Calculated properties

Within r2SCAN on r2SCAN+rVV10 geometries, the reaction Si-Si + HCl → Si-Cl + H-Si of one molecule with one Si-Si bond in glassy SiO_x at x = 1.5 (Si$_{44}$O$_{66}$ structural model) (at one 2.33 Å bond picked as typical, with the attacked Si bonded to 3 O and 1 Si, and the leaving Si to 1 O and 3 Si at angles of 104°, 108° and 114° to the bond) (remark: not checked against measurements; the glass is a bond-switching model) is found to have a reactant complex energy with respect to the isolated molecule and the empty glass of 0.04 eV. the reaction NH3* → NH2* + H* on Mo(321) precovered with 2.4 (Cp) per nm² (1.67 nm² cell) was studied in r2SCAN+rVV10//rev-vdW-DF2 (remark: the same calculation in rev-vdW-DF2 missed its lab check on clean surfaces' barriers; the layer rearranges into a lower form than its reference; the layer has a lower arrangement that the search missed), where its E$_a$,rev (from separately adsorbed products) equals 2.26 eV. Within r2SCAN+rVV10//rev-vdW-DF2, NH$_2$NH adsorbed on Ru(10$\bar{1}$5) precovered with 1.2 chd per nm² (1.69 nm² cell, chd: 1,3-cyclohexadiene) (remark: the same calculation in rev-vdW-DF2 missed its lab check on clean surfaces) is found to have a formation energy referenced to gas-phase NH$_3$ and H$_2$ of 0.11 eV. Within DFT-r2SCAN, GeTe (space group R3m, rhombohedral) (polar rhombohedral structure, in shear on (11-20) along [-1101], other stresses relaxed) is found to have a shear modulus G at small strain of 38 GPa. the aqueous cleavage of the Mo-O bond of MoO2(OH)-OMoO2OH (a cluster model of MoO3) by oxalic acid (3 further explicit waters, etchant at 1 mol/L, a path on which the metal first binds the new group) was studied in r2SCAN-D4/SMD//B3LYP-D4 (remark: this method missed its lab check; rough, as its top isn't a saddle; the metal has fewer neighbors than in many solids, so may react far more easily than its film; the metal may hold too few waters; ωB97M-V's barriers on metals are below measured ones; forms with a further bridge, which can be much lower, were left out), where its overall free-energy barrier ΔG‡ (25 °C, largest climb from the reactants or any earlier minimum) equals 34.4 kJ mol⁻¹ and its log10 of the reaction rate per bond in 1/s from the Eyring equation at 25 °C with 1 M etchant equals 6.8. Within r2SCAN molecular dynamics, the recoil ejection of SiO from the surface of Si0.5Ge0.5(100)-(2×1), with one H on each dimer atom, then modified (added O: 19.6 per nm²) (kick along the outward normal to the group SiO as a whole with ligands that it shared with its neighbours, which has 2 Si-O, 1 Si-Ge and 1 O-Si bonds to the surface and whose Si lies 4.75 Å below the highest atom, 1.22 nm² cell at 0 K, one trajectory after a recoil of 16.37 eV) (remark: may be off, as the trajectory didn't conserve energy well) is found to have a largest slab-atom displacement at the moment the ejected SiO comes clear of 1.97 Å. Within CCSD(T)//ωB97X-D3(BJ), the gas-phase dissociation TiF3(NMe2) → TiF3 + NMe2 (remark: not checked against measurements; some of this molecule's thresholds have a large triples correction) is found to have a BDE at 0 K of 3.38 eV. Within HSE06 ΔSCF on r2SCAN+rVV10 geometries, a C atom (in C5H10O2; bonded to 4 C) of reacted tBuCOOH (turned into C6H13O2 (with CH3 from the slab, on Si)) on amorphous SiO$_2$ terminated with 2.1 OSiMe3 and 2.1 OH per nm² (coverage 0.69 per nm²) (remark: not checked against measurements; one small patch, and a learned potential made the glass; the surface is metastable, as it has a lower form; other products may be lower) is found to have a core-level C 1s binding-energy shift (relative to C bonded to 4 C in gaseous tBuCOOH) of -1.65 eV. Within binary-encounter-Bethe (BEB) theory on G0W0 levels//ωB97X-D3(BJ), gaseous OH (name: hydroxyl radical) (remark: not checked against measurements) is found to have a total electron ionization cross section at 15 eV of 0.0654 Å², a total electron ionization cross section at 20 eV of 0.400 Å², a total electron ionization cross section at 30 eV of 1.02 Å², a total electron ionization cross section at 50 eV of 1.67 Å², a total electron ionization cross section at 70 eV of 1.92 Å² and a total electron ionization cross section at 100 eV of 1.99 Å². the hydrogen interstitial (H_i) in the vicinity of the interface between HfO$_2$/SiO$_2$ and Si$_{0.75}$Ge$_{0.25}$(001) coherently strained to silicon (0.3 Å into the amorphous SiO2 from interface 4, the lower (001) face of Si0.75Ge0.25 against SiO2, bonded to 1 O at charge +1, bonded to 1 Si at charge -1) was studied in DFT-HSE06 (remark: one site in one model; its depth differs with its charge), where its net spin magnetic moment in charge state -1 equals 0.00 Bohr magnetons, its d(H–Si), shortest bond of the H atom, q = -1 equals 1.461 Å and its IAO atomic charge of H for the defect in charge state -1 equals -0.16 e. diffusion of the pair of substitutional As and a vacancy on Si sites along the (112)[1-10] symmetric tilt grain boundary in C11b WSi2 was studied in DFT-PBEsol (remark: not checked against measurements), where its segregation energy relative to the same defect in bulk WSi$_2$ (negative = favourable) equals -1.89 eV. Within rev-vdW-DF2, I* on Si-terminated NiSi$_2$(111) with CO* preadsorbed at a coverage of 7.8 nm⁻² (1.15 nm² cell) (remark: an adsorbed state may be short-lived; the layer has a lower arrangement that the search missed; the layer is metastable) is found to have a net atoms-in-molecules (AIM) charge of the adsorbate of -0.41 e, an adsorbate-induced work function change of -0.02 eV and an ω$_{max}$ of the adsorbate (harmonic) of 125 cm-1. an excess Ga atom in non-crystalline Cu$_{50}$Ta$_{50}$ (relaxed from the largest voids, mean over sites) was studied in DFT-r2SCAN (remark: not checked against measurements; a learned potential made the glass), where its dissolution energy relative to bulk Ga equals -0.13 eV and its solution energy at the transition state of the lowest-barrier hop (bulk Ga reference) equals 0.77 eV. Within r2SCAN+rVV10, the short-circuited Au/PbZr$_{0.5}$Ti$_{0.5}$O$_3$/Au heterostructure (tetragonal P4mm film, all layers (001)-oriented) (17 cation planes thick, ending in PbO, ordered alloy, fcc Au strained to fit the film, abrupt single-domain model, at the interface that the polarization points away from) (remark: not checked against measurements) is found to have a vertical distance between the outermost film cations and the electrode's surface plane of 2.69 Å, a corrugation of the electrode plane nearest the film of 0.27 Å, a QTAIM charge per unit area on the closer half of the electrode of 1.02 e/nm², a ⟨q$_{Bader}$⟩ of the film's outermost O atoms of -1.13 e and a largest outward offset of the film's O from its terminal cation layer of 0.50 Å. Substitutional osmium on the aluminum site in Al$_3$Sc (space group Pm$\bar{3}$m, cubic) was studied in RPBE on r2SCAN geometries (remark: not checked against measurements), where its heat of solution of osmium (references: bulk Os and bulk Al) equals -0.14 eV. A complex of substitutional gallium on the magnesium site and substitutional nitrogen on the oxygen site in MgO (charge +1, spin 1/2, about C2v symmetry, nucleus: Mg with 5 O at 2.08 to 2.11 Å and 1 N at 2.22 Å, 2.22 Å from the atom with the most spin) was studied in DFT-HSE06, where its e²qQ/h for ²⁵Mg equals 0.82 MHz, its Voronoi spin population of the atom equals -0.003 electrons, its local s-channel spin population (PAW-sphere projection) equals -0.001 electrons and its p contribution to the site's PAW-sphere spin magnetisation equals -0.001 electrons. a single Pt adatom at a square-microfacet (A-type) step on the Hf(0001) surface was studied in transition-state theory on r2SCAN+rVV10 with PBEsol's prefactor (remark: this method missed its lab check on barriers; the program warned about an electronic state; the slab's magnetism may be an artefact; the prefactor is assumed, and may be tenfold off), where its exchange rate per path for step descent at 25 °C equals 0.0019 s⁻¹, its exchange rate per path for step descent at 100 °C equals 2.0 s⁻¹, its exchange rate per path for step descent at 250 °C equals 5700 s⁻¹ and its exchange rate per path for step descent at 400 °C equals 460000 s⁻¹. Within DD-RSH-CAM, substitutional scandium on the boron site in zincblende AsB is found to have a highest stable charge q of 1 e and a lowest stable defect charge state of 0.00 e. the attack of aqueous F⁻, accompanied by NH$_4$⁺, on SiGe (modeled by the Ge(SiH$_3$)$_3$-SiH$_3$ cluster) with rupture of the Ge–Si bond (3 further explicit waters, etchant at 1 mol/L, its parts already together, direct path with no adduct) was studied in ωB97M-V/SMD//B3LYP-D4 (remark: this method missed its lab check; a lower path may exist; ωB97M-V's barriers for Ge and SiGe are far above those from measured etch rates), where its gas-phase electronic contribution to the activation free energy at 25 °C equals 113.8 kJ mol⁻¹, its ΔΔG‡_solv (continuum model, 25 °C) equals 40.3 kJ mol⁻¹, its zero-point energy contribution to the Gibbs free energy of activation at 25 °C equals -13.0 kJ mol⁻¹, its thermal enthalpy part of the Gibbs energy barrier at 25 °C equals 3.8 kJ mol⁻¹ and its contribution of the entropy of activation to ΔG‡ at 25 °C (−TΔS‡) equals 46.5 kJ mol⁻¹. Within r2SCAN ΔSCF on r2SCAN+rVV10 geometries, an N atom (bonded to 2 C, and to Zn of the surface) of intact adsorbed pyridine on (0001) face of wurtzite-structure ZnO after hydroxylation, carrying 5.6 OH bridges per nm² (coverage 0.92 per nm²) (remark: the slab has an unscreened polarization field; the slab's own field lowers the top's lines by roughly 0.2 eV against the substrate's; a bond of the surface opens; less sure, as electrons probably drifted into a level that the hole pulls down) is found to have a N 1s BE (vs. E$_{vac}$ of the adsorbate-free surface, one-point calibration to experiment) of 403.55 eV. gaseous GaCl2I (name: dichloroiodogallium) was studied in binary-encounter-Bethe (BEB) theory on G0W0 levels//ωB97X-D3(BJ) (remark: this method missed its lab check), where its maximum total electron-impact ionization cross section equals 14.3 Å². Within ωB97X-D3(BJ), an intermediate of the gas-phase ligand exchange Ir(Me-amd)(CO)2 + AlCl3 → IrCl(CO)2 + Al(Me-amd)Cl2 (singlet, with both the old and the new bonds; Me-amd: N,N'-dimethylacetamidinate) is found to have a separation of the aluminum and nitrogen atoms between which the reaction forms a bond of 1.87 Å and a Mayer bond order (MBO) of the Al–N bond created during the reaction of 0.83. Ti migration by the vacancy mechanism in RuSi (space group Pm-3m) (on Si's site, paired with a vacancy of Si) was studied in RPBE on r2SCAN geometries (remark: not checked against measurements), where its binding energy of the solute–vacancy pair (positive values mean binding) equals 0.15 eV. H_i in a-In-Ga-Zn-O (In:Ga:Zn = 5:1:3) (168-atom sample no. 1, Fermi level at the conduction band minimum, against ½H2) was studied in HISS (remark: a learned potential made the glass; not checked against measurements), where its formation energy at the energetically preferred site for net charge -1, taking only the hydride form for the -1 state equals 0.22 eV. A complex of substitutional phosphorus on the silicon site and substitutional titanium on the hafnium site in hafnon (HfO$_4$Si) (charge -1, spin 1, about Cs symmetry, nucleus: P with 4 O at 1.51 to 1.56 Å, part of the defect, 3.17 Å from the atom with the most spin) was studied in DFT-HSE06 (remark: the isotropic part lacks core polarization), where its ³¹P isotropic hyperfine interaction a$_{iso}$ equals 2.37 MHz and its anisotropic part of the ³¹P hyperfine tensor, (A∥ − a$_{iso}$)/2 equals 0.94 MHz. Within r2SCAN molecular dynamics, one impact of a neutral 50 eV Ar atom on bare Ge(100) p(2x2) slab with tilted dimers (incident along the normal, aimed at a point 0.1 Å from the middle of the widest gap between the top atoms, on a line that passes 1.88 Å from Ge 1.6 Å below the top and 0.26 Å from Ge 3.0 Å below the top, slab at 0 K, depths below the host's highest atom, negative above it) (remark: one trajectory, not a mean) is found to have a distance from the impinging particle to its closest neighbor after 28.4 fs of simulation time of 1.34 Å, a distance from the impinging particle to its closest neighbor after 58.1 fs of simulation time of 2.87 Å, a distance from the impinging particle to its closest neighbor after 84.4 fs of simulation time of 3.01 Å, a distance from the impinging particle to its closest neighbor after 122.5 fs of simulation time of 3.65 Å and a distance from the impinging particle to its closest neighbor after 147.9 fs of simulation time of 4.18 Å. An ordered monolayer of the sulfonic acid C10H5F17O3S (R-SO3H → RSO3* + H*, R = 1H,1H,2H,2H-perfluorodecyl, H* on a surface anion) on clean rutile TiO$_2$(110) (3.49 molecules per nm², 2 per cell) was studied in r2SCAN+rVV10 on rev-vdW-DF2 geometries (remark: this kind of calculation missed its lab check; sensitive to the slab's thickness; such changes were mostly too negative), where its work function shift ΔΦ on coating (vacuum-level step, excluding band bending) equals 1.16 eV. Within DFT-r2SCAN, a complex of substitutional carbon on the sulfur site and the tungsten vacancy in 2H-S$_2$W (space group P6$_3$/mmc, hexagonal) (2H polytype, at the measured lattice, charge -2, C1 symmetry, local vibrational mode: the 4th highest of 4, mostly of atoms other than the defect's C, in a phonon gap) (remark: its lab check passed, but had no case like this) is found to have a Δω$_{harm}$ (¹²C→¹³C at defect C) of -0.4 cm-1. the aqueous conversion of [WO2(C2H3O2)2(OH)(H2O)]⁻ (octahedral, singlet, ligand bound by 2 carboxyl O) to [WO2(C2H3O2)2(OH)]⁻ (octahedral, singlet, ligand bound by 3 carboxyl O) (balanced by liquid water; ligand, in any protonation state: acetate) was studied in ωB97M-V/SMD//B3LYP-D4 with 12 explicit outer waters and a learned potential's vibrations (remark: not checked against measurements; unsure by about 10 kJ/mol), where its standard Gibbs free energy change at 25 °C equals 15.0 kJ mol⁻¹. Si substituting for Se in free-standing monolayer 1T-ZrSe$_2$ was studied in r2SCAN+rVV10 (remark: one charge is never the lowest in HSE06 (negative U); such values missed their lab check), where its (-/2-) thermodynamic transition level above the valence band edge equals 0.84 eV, its (-/2-) thermodynamic transition level below the conduction band edge equals 0.00 eV and its ε(-1/-2) vs. vacuum equals -5.15 eV. Randomly distributed substitutional In on Cu sites in Cu (space group Fm$\bar{3}$m, cubic) (25.0 per 100 lattice sites) was studied in DFT-PBEsol (remark: the lattice partly rebuilt itself on relaxing; a cell changed shape, which a film might not allow), where its density of states at the Fermi level equals 0.31 states/(eV atom). Within TASK, substitutional P on the Si site with added H near the SiO$_2$/4H-SiC{0001} interface (3.2 Å into the 4H-SiC from interface 1, the Si face, (0001), of 4H-SiC against SiO2) (remark: one site in one model; the passivant doesn't stay bonded at the defect; the same calculation in HSE06 missed its lab check) is found to have a (+2/0) charge transition level above the VBM of 4H-SiC of 1.06 eV.